DFT results

| Crystal | Case | Method | Remark | Electronic reaction energy [eV] | Reaction free energy with each gas at 1 bar (200 °C) [eV] | Reaction free energy with each gas at 1 bar (300 °C) [eV] | Reaction free energy with each gas at 1 bar (400 °C) [eV] |
|---|---|---|---|---|---|---|---|
| reaction Co(iPr-amd)2(g) + 2 SiH4(g) → CoSi2(s) + 2 CH3CH(CH3)NCCH2(g) + 2 CH3CN(g) + C2H4(g) + 7 H2(g) | iPr-amd: N,N'-diisopropylacetamidinate | rev-vdW-DF2 | this method missed its lab check, putting depositions too far uphill | 4.43 | -2.96 | -4.26 | -5.57 |
| the reaction CoCp(CO)2(g) + 1/6 (CH3)2NNH2(g) → Co(s) + CpH(g) + 1/3 HCN(g) + 2 CO(g) | - | optB88-vdW//rev-vdW-DF2 | this method missed its lab check, putting depositions too far uphill | 2.14 | 0.42 | 0.10 | -0.22 |
| the reaction IrCp(CO)2(g) + 5/2 NH3(g) → Ir(s) + 5/2 C2H4(g) + 2 CO(g) + 5/4 H2(g) + 5/4 N2(g) | - | RPBE//rev-vdW-DF2 | this method missed its lab check, putting depositions too far uphill | 2.82 | -0.14 | -0.65 | -1.15 |
| the reaction 2 Ni(iPr-amd)2(g) + 7 Al(CH3)3(g) → Ni2Al3(s) + 4 Al(iPr-amd)(CH3)2(g) + 13 CH3(g) | iPr-amd: N,N'-diisopropylacetamidinate | RPBE//rev-vdW-DF2 | this method missed its lab check, putting depositions too far uphill | 10.46 | 4.61 | 3.60 | 2.61 |
| reaction Zn(C2H5)2(g) + 1/4 [CuCl]4(g) → Cu(s) + Zn(C2H5)Cl(g) + 1/2 C2H4(g) + 1/2 C2H6(g) | - | rev-vdW-DF2 | this method missed its lab check, putting depositions too far uphill | -1.09 | -1.54 | -1.62 | -1.71 |
| reaction W((CH3)3CN)2(N(CH3)2)2(g) + 2 NH3(g) → W(s) + 3 HN(CH3)2(g) + 3 CH3NCH2(g) | - | rev-vdW-DF2 | this method missed its lab check, putting depositions too far uphill | 4.89 | 2.22 | 1.72 | 1.23 |
| reaction MoO2Br2 (gas) + 8/3 SiH3CH3 (gas) → MoSi2 (solid) + 2/3 SiBr3CH3 (gas) + 2 CO (gas) + 7 H2 (gas) | - | optB88-vdW//rev-vdW-DF2 | this method missed its lab check, putting depositions too far uphill | 2.67 | -1.23 | -1.89 | -2.56 |
| reaction Mo(CH2CHCH2)Cp(CO)2(g) + 7 H2(g) → Mo(s) + CH2CCH2(g) + 2 CO(g) + 5 CH4(g) | - | RPBE//rev-vdW-DF2 | this method missed its lab check, putting depositions too far uphill | -3.44 | -3.31 | -3.46 | -3.58 |
| reaction Ru(Me-amd)2(CO)2(g) + 1/2 CH3OH(g) → Ru(s) + 4 HCN(g) + 5/2 CO(g) + 4 CH4(g) | Me-amd: N,N'-dimethylacetamidinate | RPBE//rev-vdW-DF2 | this method missed its lab check, putting depositions too far uphill | 3.71 | -3.35 | -4.64 | -5.93 |